{"compound": "Cu3V2Sb4", "space_group": "P63/mmc", "system": "-2.25% uniaxial strain along [1-100]", "method": "RPBE", "density of states within about 0.4 eV of the Fermi level [states/eV per atom]": 0.495, "energy relative to the unstrained cell [meV/atom]": 4.345, "uniaxial stress, positive in tension [GPa]": -3.098}
{"compound": "tetragonal TiCuBaO4", "space_group": "I4mm, No. 107", "system": "under 8 GPa", "method": "DFT-PBEsol", "density of states within about 0.2 eV of the Fermi level [states/eV per atom]": 0.091}
{"compound": "trigonal B2NP", "space_group": "P3m1, No. 156", "method": "GFN1-xTB (tight binding)", "calculated band gap [eV]": 1.18}
{"compound": "orthorhombic GaLuPAs", "space_group": "Pmm2, No. 25", "system": "+1.6% biaxial strain parallel to (010)", "method": "DFT-PBEsol", "volume [Å³ per atom]": 26.0}
{"compound": "hexagonal Na6CS", "space_group": "P-6m2, No. 187", "method": "DFT-PBE", "density of states within about 0.2 eV of the Fermi level [states/eV per atom]": 0.226}
{"compound": "indium monophosphide", "system": "biaxially strained by +2% in the (001) plane, cell otherwise fixed", "method": "GW (G0W0@LDA)", "calculated band gap [eV]": 0.98, "experiment": "unstrained InP (zinc blende, F-43m): band gap 1.34 eV (300 K)"}
{"compound": "HfZr5N6", "space_group": "P2/m", "system": "-1.2% biaxial strain in the (001) plane", "method": "DFT-PBEsol", "longest distance from Zr to its first shell of neighbours [Å]": 2.290, "strain normal to the (001) plane [%]": 0.973}
{"compound": "Ba2GaSbO6", "space_group": "P4/mmm", "method": "SevenNet-l3i5 (machine-learned potential)", "lowest optical phonon at the zone centre (negative if imaginary) [cm⁻¹]": 40.93}
{"compound": "Ti2Ga", "space_group": "P63/mmc", "system": "+1% uniaxial strain along [11-20]", "method": "DFT-PBEsol", "density of states within about 0.2 eV of the Fermi level [states/eV per atom]": 1.166, "energy relative to the unstrained cell [meV/atom]": 0.969, "uniaxial stress, positive in tension [GPa]": 1.857}
{"compound": "rhombohedral NbNaSe3", "space_group": "R3c, No. 161", "method": "DFT-PBEsol", "density [g/cm³]": 4.878, "mean distance to the nearest neighbour [Å]": 2.518, "lattice constant a [Å]": 6.947, "lattice constant c [Å]": 17.24, "mean distance from the Se site to its 2 nearest neighbours [Å]": 2.573}
{"compound": "monoclinic Ti3NbO8", "space_group": "P2/m, No. 10", "system": "+2% biaxial strain parallel to (010)", "method": "MACE-MPA-0 (machine-learned potential)", "energy relative to the unstrained cell [meV/atom]": 7.784, "mean in-plane stress, positive in tension [GPa]": 5.456}
{"compound": "orthorhombic SnGe2SiO8", "space_group": "Cmm2, No. 35", "method": "rigid-ion Morse (force field)", "remark": "without LO-TO splitting", "highest zone-center phonon [cm⁻¹]": 965}
{"compound": "orthorhombic VCdTlO4", "space_group": "Cmcm, No. 63", "method": "PBE+U", "volume [Å³ per atom]": 16.0}
{"compound": "orthorhombic YGe3", "space_group": "Cmcm, No. 63", "system": "-3% biaxial strain parallel to (001)", "method": "DFT (LDA)", "volume [Å³ per atom]": 18.8}
{"compound": "monoclinic In3PAs2", "space_group": "C2, No. 5", "system": "C2 ordering, 56% unlike pairs", "method": "WC", "remark": "doubtful: it includes the strain energy of another functional's geometry", "energy relative to the C2 order with 50% unlike pairs [meV/atom]": 0.947}
{"compound": "trigonal Hf4S2Se3Te3", "space_group": "P3m1, No. 156", "system": "+2% uniaxial strain parallel to [1-100]", "method": "PBE+D3(BJ)", "lattice constant a [Å]": 3.797, "lattice constant c [Å]": 24.84, "density [g/cm³]": 7.574, "mean distance to the nearest neighbour [Å]": 2.674, "shortest distance from Hf to its first shell of neighbours [Å]": 2.529, "longest distance from Hf to its first shell of neighbours [Å]": 2.887}